Q: What does r²SCAN+rVV10 shifted to the HSE06 gap give for La4PtN2Te2 in C2/m?
A: The refractive index at long wavelengths is 3.16, the electronic permittivity is 9.98, the refractive index at 589 nm is 3.60, the birefringence at long wavelengths is 0.243, the birefringence at 589 nm is 0.448 and the onset of direct absorption at 1 per μm is 1.36 eV.

Task: estimate the r²SCAN+U shifted to the HSE06 gap result for Ca2InMoO6 in C2/m.
Answer: refractive index at long wavelengths 2.17, electronic permittivity 4.71, refractive index at 589 nm 2.26, birefringence at long wavelengths 0.125, birefringence at 589 nm 0.159 and onset of direct absorption at 1 per μm 3.32 eV